Calculated properties

When a Ti atom (in I2Ti; bonded to 2 I, and to 2 O of the surface) of the adsorbed product of the step O-H* + O-TiI3* → (O)2TiI2* + HI (earlier: TiI4 binds at O-H and loses I as HI) on amorphous SiO₂ surface with OH at an areal density of 4.1 nm⁻² (adsorbed at a surface density of 0.69 × 10¹⁴ per cm²) is calculated with r2SCAN+rVV10 (remark: one small patch, and a learned potential made the glass; the surface is metastable, as it has a lower form; the product may have lower forms), the shortest Ti–I bond length is 2.56 angstrom, the longest Ti–I bond length is 2.58 angstrom, the minimum adsorbate–substrate bond length d(Ti–O) is 1.77 angstrom, the longest Ti–O(surf) bond length is 1.79 angstrom and the z − z(top heavy atom of the adsorbate-free surface) is 0.2 angstrom.
We ran r2SCAN+rVV10 on a Ti atom (bonded to 4 I, and to O of the surface) of intact adsorbed TiI4 on (OH + H)/Si(100)-(2×1) (one pair per dimer, all OH on one side of the row) (adsorbed at a surface density of 0.85 × 10¹⁴ per cm²) (remark: the surface is metastable, as it has a lower form) and found that its shortest Ti–I bond length is 2.58 angstrom, its longest Ti–I bond length is 2.62 angstrom, its Ti–O bond length to the surface is 2.20 angstrom and its z − z(top heavy atom of the adsorbate-free surface) is 2.0 angstrom.